Calculated properties

Calculations on an O atom (bonded to 3 In; to 4 In without the defect; 3.21 Å from the defect) at an O vacancy (charge 0; the missing O was bonded to 2 In and 2 Zn; nearest metals In at 1.6 Å, In at 1.9 Å, Zn at 2.4 Å, Zn at 3.1 Å and Ga at 3.6 Å) in low-density non-crystalline InGaZnO4 (mass density 5.53 g/cm³) with DFT (r2SCAN) (remark: not checked against measurements; a learned potential made the glass; with the core hole its sign may differ) yield an initial-state O 1s binding energy relative to the average for oxygen in the defect-free film of -0.59 eV and an initial-state O 1s core-level binding energy shift relative to the same atom in the defect-free structure of -0.14 eV.